Computed values

Formula & Space group & System & Theory & Remark & Result \\
\hline
CuI2Br & P21/m & (001) surface, 10.3 Å film & r2SCAN & - & surface formation energy 0.16 J/m² \\
Zr$_{3}$Fe$_{2}$Au & P4/mmm & - & EAM (force field) & - & lowest ω$_{opt}$(Γ) (< 0 if imaginary) 65.14 1/cm \\
Mn$_{6}$Co$_{5}$Pt & Immm & - & PBEsol & - & electronic DOS in a window of about ±0.4 eV centered on the Fermi energy 0.783 states/eV per atom; spin polarization near E$_{F}$ 71.73 %; largest local spin magnetic moment μ$_{spin}$ 2.973 Bohr magnetons \\
AgCuF$_{6}$ & R$\bar{3}$ & (11$\bar{2}$0) facet, 7.9 Å film & HISS & - & theoretical band gap E$_{g}$ 2.20 eV \\
Ag$_{2}$Bi$_{2}$O$_{2}$SSe & P4mm & Sn on the Bi site (Sn$_\text{Bi}$) (site 2 of 2), 1 in 8 & rVV10 & - & substitutional energy 0.25 eV \\
In$_{2}$AlN$_{3}$ & P3m1 & - & r2SCAN & - & length of lattice vector a 3.391 angstrom; cell parameter along the c axis 16.69 angstrom \\
RuRhTe$_{4}$ & P2$_{1}$/c & - & PBEsol & - & θ$_{D}$ from the mean sound velocity 329.2 K \\
Ti$_{2}$VC$_{2}$ & C2/m & - & PET-OMAD-S (machine-learned potential) & - & lowest ω$_{opt}$(Γ) (< 0 if imaginary) 174.2 1/cm \\
HgTl$_{4}$S$_{2}$ & P$\bar{1}$ & (100) facet, 11.6 Å film & vdW-DF-C09 & - & ionization potential (IP) 4.34 eV \\
τ4-FeAl$_{3}$Si$_{2}$ & Pbcn & Zn on the Si site (Zn$_\text{Si}$), 1 in 8 & PET-OMat-S (machine-learned potential) & - & substitutional energy 0.47 eV \\
ScInAl & P-6m2 & - & HSE06 & - & electronic DOS in a window of about ±0.4 eV centered on the Fermi energy 0.353 states/eV per atom \\
Hf$_{3}$Co$_{2}$PtGe$_{3}$ & Amm2 & - & r2SCAN & - & electronic DOS in a window of about ±0.4 eV centered on the Fermi energy 0.595 states/eV per atom \\
MgNb2Ir3 & P4/mmm & (101) surface, 11.3 Å film & LDA & - & workfunction 4.05 eV \\
ZrS2Br2 & - & sheet & HSE06 & - & electron affinity χ 4.31 eV \\
TaW$_{6}$ & I4/mmm & (001) facet, 11.1 Å film & PBEsol & - & electronic DOS in a window of about ±0.2 eV centered on the Fermi energy 1.005 states/eV per atom \\
ZrIrCuAl & F-43m & neutral Zr vacancy, 32-atom cell, from the pure elements & PBEsol & - & defect formation energy 1.14 eV \\
TiTaNi2Si2 & Amm2 & (010) surface, 7.9 Å film & PBEsol & - & workfunction 4.56 eV \\
Ba$_{4}$Cu$_{4}$P$_{2}$SbAs & Imm2 & - & AM05 & - & electronic DOS in a window of about ±0.4 eV centered on the Fermi energy 0.237 states/eV per atom \\
ordered Ta$_{2}$W$_{0.5}$Mo$_{0.5}$ & P4/mmm & (110) facet, 6.8 Å film & PBEsol & - & workfunction 4.77 eV \\
ScCo$_{2}$ & P6$_{3}$/mmc & (10$\bar{1}$0) facet, 12.4 Å film & PBEsol & - & surface formation energy 2.19 J/m² \\
YMnCrSi2 & I-4m2 & - & PBEsol & - & electronic DOS in a window of about ±0.4 eV centered on the Fermi energy 0.925 states/eV per atom; spin polarization near E$_{F}$ 12.81 %; largest local spin magnetic moment μ$_{spin}$ 1.908 Bohr magnetons \\
TaNb2 & I4/mmm & - & r2SCAN & - & electronic DOS in a window of about ±0.2 eV centered on the Fermi energy 1.405 states/eV per atom; mean magnitude of the group velocity on the Fermi surface 4.844 10⁵ m/s \\
ordered ZrSe$_{0.5}$S$_{0.5}$ & Pc & - & PBEsol & - & bulk modulus B 143 GPa \\
Sb$_{2}$AsSe$_{2}$ & C2/m & - & r²SCAN+D3(BJ) & - & enthalpy of formation -0.20 eV/atom \\
AgGaOS & P2$_{1}$/c & (001) facet, 5.8 Å film & PBEsol & - & mean nearest-neighbour (NN) spacing 2.029 angstrom; extent of the slab's atomic coordinates along the surface normal 5.056 angstrom; shortest interatomic distance 1.747 angstrom \\
Ta$_{2}$Nb & - & (10-10) film, about 12 Å thick ({211} on the underlying cubic axes), with Zr for the outermost Ta & SCAN+rVV10 & - & electronic DOS in a window of about ±0.2 eV centered on the Fermi energy 1.321 states/eV per atom \\
Fe$_{2}$Co$_{3}$Ni$_{2}$ & C2/m & - & TM & - & net spin moment 1.67 μ_B/atom \\
NbMoSe$_{3}$Te & Pmn2$_{1}$ & - & rVV10 & - & volume per atom 23.4 Å3/atom \\
Hf$_{4}$Ta$_{3}$C$_{7}$ & C2/m & - & r2SCAN & - & enthalpy of formation -1.03 eV/atom \\
Sc$_{8}$As$_{3}$Te$_{4}$S & R$\bar{3}$m & - & optB88-vdW & - & electronic DOS in a window of about ±0.4 eV centered on the Fermi energy 0.510 states/eV per atom \\
Mg2Zn3S4Se & I-4m2 & - & PET-MAD-S 1.6 (machine-learned potential) & - & second-order elastic constant C$_{44}$ 34.60 GPa; polycrystalline Poisson's ratio ν (Hill average) 0.320; longitudinal sound velocity v$_{l}$ (polycrystalline) 5.353 km s⁻¹; polycrystalline transverse sound velocity 2.757 km s⁻¹; θ$_{D}$ from the mean sound velocity 331.0 K \\
Fe$_{5}$Ge & P$\bar{3}$m1 & (11$\bar{2}$0) facet, 6.0 Å film & SOGGA & doubtful: it includes the strain energy of another functional's geometry & surface formation energy 2.59 J/m² \\